crystal	space group	system	theory	remark	highest phonon wavenumber at q = 0 (without LO–TO splitting) [1/cm]
ScGaAs2O8	P-4	-	MACE-MPA-0 (machine-learned potential)	without LO-TO splitting	929
lutetium palladium germanide LuPdGe	P6_3mc, #186	-	PW91	without LO-TO splitting	199
SnC2O6	C222, #21	-	SevenNet-l3i5 (machine-learned potential)	without LO-TO splitting	1113
CuAu-ordered Ga2SbAs	P-4m2, #115	sheared by +3.38% between the [110] and [001] axes	PBE	without LO-TO splitting	229